Simulation summary

Formula & Space group & Case & Method & Remark & Result \\
\hline
reaction cod* → cyclo[CCH$_2$CH$_2$CHCHCH$_2$CH$_2$CH]* + H* on Rh(100) & - & cod: 1,5-cyclooctadiene & optB88-vdW//rev-vdW-DF2 & the same calculation in rev-vdW-DF2 missed its lab check & activation energy (E$_a$) relative to the adsorbed reactant state 0.53 eV; saddle-point energy with respect to the gaseous reactant -1.75 eV \\
ordered Mg$_{0.25}$Zn$_{0.75}$Se & P-43m, no. 215 & interstitial Ti, atomically ordered alloy & r²SCAN & - & QTAIM charge of the Ti atom with the defect in the +4 charge state 1.66 e; QTAIM charge of the Ti atom with the defect in the +3 charge state 1.50 e; QTAIM charge of the Ti atom with the defect in the +2 charge state 1.31 e; QTAIM charge of the Ti atom with the defect in the +1 charge state 1.04 e \\
β-Si$_3$N$_4$(0001) functionalized with 6.0 F/nm² and 6.0 NH/nm² & - & one impact of a neutral 25 eV Ar atom, normal incidence aimed 0.15 Å from H and 0.52 Å from N, these being 0.7 Å above and 0.2 Å below the top respectively, slab at 0 K & r²SCAN molecular dynamics & the slab is thin for this impact; one trajectory, not a mean & maximum depth d$_{max}$ of Ar below the topmost host atom (negative above it) -0.22 Å \\
gaseous NbF4(OiPr) & - & name: tetrafluoro(isopropoxo)niobium & B2GP-PLYP-D3(BJ)//ωB97X-D3(BJ) & not checked against measurements; the ion is at best metastable & adiabatic IP 10.30 eV \\
BN & F-43m, no. 216 & substitutional Ti impurity at the B site, lowest-energy configuration for each charge state & HSE & not checked against measurements & trap level E$_t$ − E$_v$ (-/0) 5.42 eV; ∂(ε(0/-1) − E$_{VBM}$)/∂P 7 meV/GPa; pressure coefficient of the (0/-1) transition level relative to the conduction band, as depth below the CBM -4 meV/GPa \\
interstitial H in amorphous In-Sc oxide (In:Sc = 5:1) & - & mean over sites & r²SCAN & a learned potential made the glass; not checked against measurements & lowest single-hop oxygen-to-oxygen proton migration barrier, charge +1 0.60 eV \\
a-InGaO (In:Ga = 3:1) & - & O atom (of a hydroxyl; neighbours In at 2.21 Å (which has 5 O), In at 2.22 Å (4 O); H at 0.987 Å; 0.99 Å from the defect) at interstitial H (charge -1; as a hydroxyl; nearest metals In at 2.5 Å, In at 2.6 Å, In at 2.8 Å, In at 3.0 Å and In at 3.3 Å) & LAK ΔSCF on r²SCAN geometries & a learned potential made the glass; it may ionize in a larger cell; metals trap two of the electrons, and in HSE06 such forms are almost never as stable as charge +1; without the cell's charged background, about 0.2 eV higher per unit of positive charge & oxygen 1s core-level binding energy minus its mean value in the film without defects 1.41 eV \\
a-Ta$_2$O$_5$ functionalized with OH at 4.7 groups/nm² & - & O atom (in C4H10AlO; bonded to C and Al; accepting an H bond from O) of the adsorbed product of the step O-H* + AlMe2(OiPr) → O-AlMe(OiPr)* + CH4, surface concentration Γ = 0.79 nm⁻² & r²SCAN ΔSCF on r²SCAN+rVV10 geometries & its lab check passed, but had no case like this; one small patch, and a learned potential made the glass; the surface is metastable, as it has a lower form; the product may have lower forms & O 1s BE (vs. E$_{vac}$ of the adsorbate-free surface, one-point calibration to experiment) 535.67 eV; O 1s relative binding energy (substrate line set to zero) 0.44 eV; O 1s core-level shift excluding final-state screening, relative to the same line of the substrate -0.90 eV; final-state contribution to the O 1s core-level shift relative to the substrate peak 1.34 eV \\
regular C-C bond near the SiO$_2$/4H-SiC interface (polar faces, model 4) & - & 1.1 Å into the 4H-SiC from interface 1, the Si face, (0001), of 4H-SiC against SiO2, total charge +1, reaction: among the atoms of C-H-C, a step that breaks C-H and forms C-C and O-H & HISS + transition-state theory with a kT/h prefactor & one path at one site in one model; a more direct path may be much lower; the products have a lower arrangement; not checked against measurements & log10(k$_{rev}$/s⁻¹) with zero-point energy correction at 125 °C -0.4; log10(k$_{rev}$/s⁻¹) with zero-point energy correction at 400 °C 5.2 \\
α-cristobalite SiO2(101) with 2.4 OSiMe3 and 2.4 OH per nm² & - & etch step (*O)Si(CH3)3 + HF(g) + MeOH(g) → (*O)SiF(CH3)2 + CH3OH(g) + CH4(g) (HF replacing CH3, with MeOH as the proton's relay), 1.63 nm² cell & ωB97M-V//r²SCAN+rVV10 & r2SCAN+rVV10 missed its lab check on barriers & ΔE‡ relative to the adsorbed state 2.31 eV; energy of the TS referenced to the separated reactants 1.08 eV; reverse barrier from the adsorbed products 3.76 eV \\
α-quartz GeO$_2$ & P3$_1$21, no. 152 & interstitial Au diffusion, path: the lowest for long-range travel along one line, charge +1 & HSE & a rival form or path lies close; not checked against measurements & migration volume (positive if pressure raises the barrier) 4.0 Å^3; slope of migration energy vs. tensile biaxial strain in the (001) plane -21 meV/%; minimum strain derivative of the migration barrier over orientations, uniaxial stress along [100] (tensile strain positive) -47 meV/%; upper limit over orientations of the slope of hopping barrier versus tensile strain, uniaxial loading along [100] 24 meV/% \\
2H-WS$_2$ (space group P63/mmc) doped with 2.3×10²¹ cm⁻³ tellurium occupying 6.25% of the sulfur sites & - & periodically doped bulk layered solid, neutral dopants, cell held at the pristine r2SCAN+rVV10 size and shape, no spin-orbit interaction & r²SCAN on r²SCAN+rVV10 geometries & not checked against measurements & electron–dopant scattering potential (rms matrix element × cell volume) for states 1.14 Å⁻¹ apart and 0.01 eV from the band edge 17 eV Å³ \\
the reaction Co(cyclo[C(CHCH3)CHCHCHCH])(EtCp)* → Co(EtCp)* + cyclo[C(CHCH3)CHCHCHCH]* on Al/Co-terminated CoAl(110) & - & - & optB88-vdW//rev-vdW-DF2 & the same calculation in rev-vdW-DF2 missed its lab check; no saddle, as the path falls straight to the products & E$_a$ along the proposed path (from the adsorbed reactant) 0.08 eV \\
clean β-Ga$_2$O$_3$(010) slab & - & surface Ga atom (bonded to 4 O; 0.7 Å below the adsorbate-free surface's top heavy atom) beside reacted H2S (split into SH (on Ga) and H (on O)), surface concentration Γ = 0.73 nm⁻² & PBEsol ΔSCF on r²SCAN+rVV10 geometries & its lab check passed, but had no case like this; the surface is metastable, as it has a lower form; other products may be lower & Ga 2p3/2 relative binding energy (substrate line set to zero) 0.94 eV \\
SiO2 on Si0.5Ge0.5(001) strained to Si & - & Si dangling bond (backed by two Si and one Ge, a centre of the Pb family) near the interface, 0.9 Å into the Si0.5Ge0.5 from interface 1, total charge 0, reaction: Si-H + H2O → Si-OH + H2 & r²SCAN + transition-state theory with a kT/h prefactor & one path at one site in one model; not checked against measurements & log10(k$_{rev}$/s⁻¹) with zero-point energy correction at 125 °C -10.3; log10(k$_{rev}$/s⁻¹) with zero-point energy correction at 400 °C -0.6 \\
Ga(C$_2$H$_5$)$_2$F···Zn(C$_2$H$_5$)F product complex formed by gas-phase ligand exchange between Ga(C$_2$H$_5$)F$_2$ and Zn(C$_2$H$_5$)$_2$ & - & total electron spin 0 & ωB97X-D3(BJ) & - & distance between the Ga and F atoms whose bond is broken in the reaction 1.95 Å; MBO of the Ga–F bond that breaks in the reaction 0.44; distance between the Zn and C atoms whose bond is broken in the reaction 4.13 Å; MBO of the Zn–C bond that breaks in the reaction 0.00; Ga-C bond distance (bond that forms during the reaction) 1.96 Å; gallium-carbon bond order from Mayer analysis for the bond that the reaction forms 1.03 \\
hydroxylated monoclinic HfO$_2$(-111) surface (2.3 terminal OH/nm², 2.3 bridging OH/nm²) & - & Cl atom (bonded to W; accepting an H bond from O; one of 2 alike) of intact adsorbed WCl6, surface concentration Γ = 0.76 nm⁻² & HSE06 ΔSCF on r²SCAN+rVV10 geometries & not checked against measurements; at best metastable, as a reacted form is lower; a bond of the surface opens; less sure, as electrons probably drifted into a level that the hole pulls down & E$_B$(Cl 2p3/2) − E$_B$(Cl 2p3/2, Cl bonded to W in WCl$_6$ gas) -1.50 eV \\
cubic diamond (C) & - & native C interstitial adjacent to a native C interstitial, charge -1, C1 symmetry, local vibrational mode: the 3rd highest of 9 found about its light atoms, mainly a stretch of C-C & r²SCAN & - & mode kinetic-energy fraction on the defect's C with the larger nearest C-C separation 0.54; fractional contribution to the mode kinetic energy from one C neighbor 1.35 Å from the defect's C 0.39; fractional contribution to the mode kinetic energy from one C neighbor 1.42 Å from the defect's C 0.02; deviation of the mode displacement from a ⟨110⟩ axis for the defect C farther from its nearest C 24 deg \\
Si2N2O & Cmc21 & C on N's site next to N on O's site, charge -1, spin 1/2, about C1 symmetry, nucleus: Si with 1 O at 1.63 Å, 2 N at 1.73 Å and 1 C at 1.79 Å, 1.79 Å from the atom with the most spin & r²SCAN on HSE06 geometries & - & integrated spin magnetization in the atom's Voronoi volume 0.016 electrons \\
Sr/Zr co-substituted AlN in the layered hexagonal phase, kept flat, with cation-site fractions of 12.5% and 12.5%, respectively & - & cell and ions relaxed to zero stress, single Al$_{36}$Sr$_6$Zr$_6$N$_{48}$ SQS cell & r²SCAN & not checked against measurements & lattice parameter a 3.521 Å; lattice constant c 4.317 Å \\
a-InZnO (In:Zn = 1:1) & - & hydroxyl's O at an O vacancy holding two H (charge +2) & r²SCAN ΔSCF & a learned potential made the glass; some sites aren't minima in HSE06; some sites include a lasting rearrangement of the glass & 1σ spread of the O 1s core-level binding-energy shift over 7 sites 0.20 eV \\
CH$_3$CH$_2$OH* → CH$_3$CHOH* + H* on Ru(0001) precovered with 9.8 O/nm² & - & surface cell area 1.02 nm² & rev-vdW-DF2 & the barrier may be too high, as the path starts above the reactants' lowest state & length of the breaking C-H bond in the transition state 1.79 Å; absolute value of the transition-state imaginary frequency, frozen slab 700 cm⁻¹; Bader charge on the adsorbate in the transition state (net) 0.11 e; change in forward activation energy on including zero-point energy -0.18 eV \\
CW & P-6m2, no. 187 & substitutional Cd impurity at the W site, chemical potentials bounded by the elemental phases or spontaneous vacancy formation, competing compounds not considered & r²SCAN & not checked against measurements & heat of solution of bulk cadmium at the W-rich limit 6.15 eV; heat of solution of bulk cadmium at the C-rich limit 5.69 eV \\
Al(C$_2$H$_5$)$_3$ on Al-terminated Al$_3$Ta(110) with 7.2 preadsorbed CH$_3$ per nm² & - & surface cell area 1.4 nm² & rev-vdW-DF2 & this method missed its lab check on clean surfaces; it may split as it lands; the layer has a lower arrangement that the search missed & binding energy to the surface (negative if bound) -0.65 eV \\